DFT results

Sc3MoRu4 (space group R-3m) by r2SCAN meta-GGA → abs. cross section per particle volume (small sphere in water, 400–700 nm) 9.3 μm²/μm³, abs. cross section per particle volume (small sphere in water, 700–1350 nm) 3.0 μm²/μm³
Ta4Nb5Rh intermetallic (space group No. 123) by r2SCAN meta-GGA → abs. cross section per particle volume (small sphere in water, 400–700 nm) 15 μm²/μm³, abs. cross section per particle volume (small sphere in water, 700–1350 nm) 3.3 μm²/μm³
Ba3AgTe2O9 (space group P-3m1) by r2SCAN meta-GGA → abs. cross section per particle volume (small sphere in water, 400–700 nm) 8.7 μm²/μm³, abs. cross section per particle volume (small sphere in water, 700–1350 nm) 15 μm²/μm³
Ti3Rh2Si3 (titanium rhodium silicide) (space group No. 63) by r2SCAN meta-GGA → abs. cross section per particle volume (small sphere in water, 400–700 nm) 14 μm²/μm³, abs. cross section per particle volume (small sphere in water, 700–1350 nm) 4.6 μm²/μm³
MgSnTe2 (space group R-3m) by r2SCAN+rVV10 → abs. cross section per particle volume (small sphere in water, 400–700 nm) 5.6 μm²/μm³, abs. cross section per particle volume (small sphere in water, 700–1350 nm) 0.31 μm²/μm³
ZrCuGeP (space group P4/nmm) by r2SCAN meta-GGA → abs. cross section per particle volume (small sphere in water, 400–700 nm) 11 μm²/μm³, abs. cross section per particle volume (small sphere in water, 700–1350 nm) 4.6 μm²/μm³
ThScZn2Ga2 intermetallic (space group No. 164) by r2SCAN meta-GGA → abs. cross section per particle volume (small sphere in water, 400–700 nm) 15 μm²/μm³, abs. cross section per particle volume (small sphere in water, 700–1350 nm) 4.9 μm²/μm³
Ni4RuAl5 (space group P4/mmm) by r2SCAN meta-GGA → abs. cross section per particle volume (small sphere in water, 400–700 nm) 23 μm²/μm³, abs. cross section per particle volume (small sphere in water, 700–1350 nm) 7.4 μm²/μm³
Ba2RuIrGa6 intermetallic (space group No. 225) by r2SCAN meta-GGA → abs. cross section per particle volume (small sphere in water, 400–700 nm) 10 μm²/μm³, abs. cross section per particle volume (small sphere in water, 700–1350 nm) 4.7 μm²/μm³
Mo2Ni3Pt4 intermetallic (space group No. 12) by r2SCAN meta-GGA → abs. cross section per particle volume (small sphere in water, 400–700 nm) 6.8 μm²/μm³, abs. cross section per particle volume (small sphere in water, 700–1350 nm) 2.5 μm²/μm³
Sc2Pt9In intermetallic (space group No. 123) by r2SCAN meta-GGA → abs. cross section per particle volume (small sphere in water, 400–700 nm) 9.1 μm²/μm³, abs. cross section per particle volume (small sphere in water, 700–1350 nm) 4.5 μm²/μm³
Ag6ZnSn intermetallic (space group No. 2) by r2SCAN meta-GGA → abs. cross section per particle volume (small sphere in water, 400–700 nm) 18 μm²/μm³, abs. cross section per particle volume (small sphere in water, 700–1350 nm) 2.6 μm²/μm³
Sc6Pt5Ga intermetallic (space group No. 10) by r2SCAN meta-GGA → abs. cross section per particle volume (small sphere in water, 400–700 nm) 26 μm²/μm³, abs. cross section per particle volume (small sphere in water, 700–1350 nm) 6.2 μm²/μm³
WPd2Pt3 intermetallic (space group No. 65) by r2SCAN meta-GGA → abs. cross section per particle volume (small sphere in water, 400–700 nm) 7.7 μm²/μm³, abs. cross section per particle volume (small sphere in water, 700–1350 nm) 2.9 μm²/μm³
CaYPd2P2 (calcium yttrium palladium phosphide) (space group No. 164) by r2SCAN meta-GGA → abs. cross section per particle volume (small sphere in water, 400–700 nm) 22 μm²/μm³, abs. cross section per particle volume (small sphere in water, 700–1350 nm) 7.9 μm²/μm³
Ti4RhCu (space group Cmmm) by r2SCAN meta-GGA → abs. cross section per particle volume (small sphere in water, 400–700 nm) 15 μm²/μm³, abs. cross section per particle volume (small sphere in water, 700–1350 nm) 3.8 μm²/μm³
Ca2LaGa6 intermetallic (space group No. 191) by r2SCAN meta-GGA → abs. cross section per particle volume (small sphere in water, 400–700 nm) 15 μm²/μm³, abs. cross section per particle volume (small sphere in water, 700–1350 nm) 6.8 μm²/μm³
Mg2Ni3Ge2 (magnesium nickel germanide) (space group No. 51) by r2SCAN meta-GGA → abs. cross section per particle volume (small sphere in water, 400–700 nm) 20 μm²/μm³, abs. cross section per particle volume (small sphere in water, 700–1350 nm) 4.8 μm²/μm³
LaAgGa6 intermetallic (space group No. 123) by r2SCAN meta-GGA → abs. cross section per particle volume (small sphere in water, 400–700 nm) 11 μm²/μm³, abs. cross section per particle volume (small sphere in water, 700–1350 nm) 4.2 μm²/μm³
CuAu5Zn8 intermetallic (space group No. 82) by r2SCAN meta-GGA → abs. cross section per particle volume (small sphere in water, 400–700 nm) 11 μm²/μm³, abs. cross section per particle volume (small sphere in water, 700–1350 nm) 2.1 μm²/μm³
Mg2Ag3Au3 intermetallic (space group No. 71) by r2SCAN meta-GGA → abs. cross section per particle volume (small sphere in water, 400–700 nm) 27 μm²/μm³, abs. cross section per particle volume (small sphere in water, 700–1350 nm) 1.7 μm²/μm³
SrRu2GeP (space group I4mm) by r2SCAN meta-GGA → abs. cross section per particle volume (small sphere in water, 400–700 nm) 16 μm²/μm³, abs. cross section per particle volume (small sphere in water, 700–1350 nm) 8.6 μm²/μm³
Pt2GaCrO8 (space group Cmmm) by r2SCAN meta-GGA → abs. cross section per particle volume (small sphere in water, 400–700 nm) 6.5 μm²/μm³, abs. cross section per particle volume (small sphere in water, 700–1350 nm) 8.4 μm²/μm³
Ta2W3 (space group P4/mmm) by r2SCAN meta-GGA → abs. cross section per particle volume (small sphere in water, 400–700 nm) 13 μm²/μm³, abs. cross section per particle volume (small sphere in water, 700–1350 nm) 4.6 μm²/μm³
PtCu6Zn2 (space group C2/m) by r2SCAN meta-GGA → abs. cross section per particle volume (small sphere in water, 400–700 nm) 26 μm²/μm³, abs. cross section per particle volume (small sphere in water, 700–1350 nm) 1.8 μm²/μm³
CrMnGaC (space group R3m) by r2SCAN meta-GGA → abs. cross section per particle volume (small sphere in water, 400–700 nm) 12 μm²/μm³, abs. cross section per particle volume (small sphere in water, 700–1350 nm) 3.7 μm²/μm³
YCo2NiB (space group P4/mmm) by r2SCAN meta-GGA → abs. cross section per particle volume (small sphere in water, 400–700 nm) 17 μm²/μm³, abs. cross section per particle volume (small sphere in water, 700–1350 nm) 4.4 μm²/μm³
RhPd2Zn5 (space group I4/mmm) by r2SCAN meta-GGA → abs. cross section per particle volume (small sphere in water, 400–700 nm) 22 μm²/μm³, abs. cross section per particle volume (small sphere in water, 700–1350 nm) 5.0 μm²/μm³
LaAgAl4 intermetallic (space group No. 12) by r2SCAN meta-GGA → abs. cross section per particle volume (small sphere in water, 400–700 nm) 12 μm²/μm³, abs. cross section per particle volume (small sphere in water, 700–1350 nm) 3.4 μm²/μm³
Ca2Zn3In intermetallic (space group No. 69) by r2SCAN meta-GGA → abs. cross section per particle volume (small sphere in water, 400–700 nm) 36 μm²/μm³, abs. cross section per particle volume (small sphere in water, 700–1350 nm) 3.4 μm²/μm³
Nb4GeC2N (space group No. 187) by r2SCAN meta-GGA → abs. cross section per particle volume (small sphere in water, 400–700 nm) 15 μm²/μm³, abs. cross section per particle volume (small sphere in water, 700–1350 nm) 5.8 μm²/μm³
Na2SrAg2As2 (sodium strontium silver arsenide) (space group No. 166) by r2SCAN meta-GGA → abs. cross section per particle volume (small sphere in water, 400–700 nm) 9.1 μm²/μm³, abs. cross section per particle volume (small sphere in water, 700–1350 nm) 2.1 μm²/μm³